[HISS + transition-state theory with a kT/h prefactor] dangling bond on an N atom bonded to two Si atoms close to the interface of nitrided SiO2 with Si(001), 1.9 Å into the amorphous SiO2 from interface 2, total charge +1, reaction: N-H → bare N + H on a nearby anion (remark: one path at one site in one model; a carrier stays in the bands, so the reacting atoms have another charge; not checked against measurements): log10 of the zero-point-corrected forward rate per second (at 125 °C) = -28.2, log10 of the zero-point-corrected forward rate per second (at 400 °C) = -11.2, log10 of the zero-point-corrected reverse rate per second (at 125 °C) = 5.9, log10 of the zero-point-corrected reverse rate per second (at 400 °C) = 9.0
[LAK on r²SCAN geometries] a-InZnO (In:Zn = 1:2), O atom (bonded to 1 In and 4 Zn; to 1 In and 3 Zn without the defect; 3.79 Å from the defect) at an O vacancy holding one H (charge +1; as H on metal; the missing O was bonded to 3 In and 2 Zn; nearest metals Zn at 1.9 Å, In at 2.1 Å, In at 2.5 Å, In at 2.7 Å and Zn at 2.7 Å) (remark: such values missed their lab check; a learned potential made the glass): quadrupole coupling C_Q of ¹⁷O = 2.00 MHz
[optB88-vdW//rev-vdW-DF2] SiI2(CH3)2(ads) → SiI2CH3(ads) + CH3(ads) on Cu(111) (remark: the same calculation in rev-vdW-DF2 missed its lab check; the path may rise further; only an estimate, as no saddle converged; further bonds break past the saddle; the top lies below the separated reactants or products): activation barrier from the adsorbed reactant = 0.42 eV, energy of the transition state relative to the gas-phase reactant = -0.43 eV
[r²SCAN+rVV10] InAs(110) clean surface, neutral Mg atom on In's site, 1.57 nm² cell (remark: this method missed its lab check): segregation energy from the sixth atomic layer to the top atomic layer (negative if favourable) = 0.05 eV, segregation energy from the sixth atomic layer to the second atomic layer (negative if favourable) = 0.06 eV, segregation energy from the sixth atomic layer to the third atomic layer (negative if favourable) = 0.01 eV, segregation energy from the sixth atomic layer to the fourth atomic layer (negative if favourable) = -0.01 eV
[PBE0-D3(BJ)//ωB97X-D3(BJ)] gas-phase oxidative addition of Si2H6 to RhH(PF3)3 to form RhH(SiH3)2(PF3)3 (remark: the same calculation in ωB97M-V missed its lab check on transition metals' reaction enthalpies): reaction enthalpy at 298 K = -134.9 kJ/mol
[ωB97X-D3(BJ)] gas-phase ligand exchange Ni(Me-amd)2 + BH3 → NiH(Me-amd) + BH2N(C(CH3)(NCH3))(CH3), Me-amd: N,N'-dimethylacetamidinate (remark: spin-contaminated): transition-state entropy at 298 K and 1 bar (relative to the separated reactants, singlet path, step 1 of 2) = -162.5 J/(mol K), zero-point contribution to the transition-state enthalpy (relative to the separated reactants, singlet path, step 1 of 2) = 16.8 kJ/mol
[LAK on r²SCAN geometries] ZnTe:Cu (F-43m, [Cu] = 1.1×10²¹ cm⁻³, 6.25% of the Zn sublattice), periodic array of neutral dopants, at the undoped r2SCAN+rVV10 lattice, no spin-orbit coupling (remark: not checked against measurements): mean energy of the Cu d level in the valence band (above the valence band edge) = -0.61 eV, bottom of the Cu d level in the valence band (above the valence band edge) = -0.86 eV, top of the Cu d level in the valence band (above the valence band edge) = -0.33 eV, filling of the Cu d level in the valence band = 100 %, share on Cu of the Cu d level in the valence band = 35 %
[HSE06 ΔSCF on r²SCAN+rVV10 geometries] α-cristobalite SiO2(101) with 2.4 OSiMe3 and 2.4 OH per nm², C atom (in a molecule with no bond to the surface; bonded to 3 H and C; 0.5 Å below the adsorbate-free surface's top heavy atom) of intact adsorbed Hf(MeCp)2Me(OMe), coverage 0.61 per nm² (remark: not checked against measurements; one of several forms of this termination): core-level C 1s binding-energy shift (relative to C bonded to 3 H and C in gaseous Hf(MeCp)2Me(OMe), 1.50 Å from its heavy neighbour) = -1.43 eV
[rev-vdW-DF2] bare Al(111), ordered monolayer of the alkyne C6H10 (R-C≡CH → RCC* + ½ H2, R = butyl), 4.15 molecules per nm², 2 per cell (remark: this kind of calculation missed its lab check; such changes were mostly too negative; a thicker slab binds a little more weakly): change in work function on coating = -1.16 eV
[optB86b-vdW on r²SCAN geometries] CoSi2 (Fm-3m), Ir migration by the vacancy mechanism, on Co's site, paired with a vacancy of Co (remark: not checked against measurements; an upper bound; activation energies built on it missed their lab check): migration barrier (in all three dimensions) = 2.29 eV, top of the highest hop in which the guest moves (above the lowest guest-vacancy pair) = 1.72 eV
[RPBE//r²SCAN+rVV10] H-terminated diamond(110), reaction H* + H* → H2(g) (recombinative desorption) at two bonded surface atoms (C-H and C-H), 1.07 nm² cell (remark: not checked against measurements): reaction energy (to the separated products) = 3.02 eV, reaction energy (to the adsorbed products, before desorption) = 3.04 eV, desorption energy of the gaseous product = -0.02 eV
[RPBE on r²SCAN+rVV10 geometries] a shorted capacitor of polar (Pca21) Hf0.5Zr0.5O2 (001) between RuAl(110) electrodes, 8 cation planes thick, ordered alloy, CsCl-type RuAl strained to fit the film, abrupt single-domain model, polarization counted from cubic fluorite, with 1/2 H added for each outermost cation at its top interface, at the top electrode (remark: the same calculation in r2SCAN+rVV10 missed its lab check; includes any change in the interface's bonding): change in the electron barrier on polarization switching (pointing away from the electrode minus toward it) = -0.42 eV